DFT results

amorphous SiO$_2$ surface bearing 4.1 Si-CH$_3$ groups per square nanometer, etch step (*O)2Si(CH3)2 + HCl(g) → (*O)2SiCl(CH3) + CH4(g) (HCl replacing CH3), Si site, starting coordination 2 O (1.64, 1.65 Å) + 2 C (1.84, 1.85 Å), rupture of the 1.84 Å bond, lateral cell area 1.45 nm² / r²SCAN+rVV10 (remark: one patch of a glass that a learned potential made; one site of one small amorphous model; charges from the smooth valence density) / Bader charge of the reacting Si atom at the transition state 2.97 e / Bader charge of the reacting C atom at the transition state -0.41 e / Bader charge of the reacting Cl atom at the transition state -0.72 e / Bader charge of the reacting H atom at the transition state 0.11 e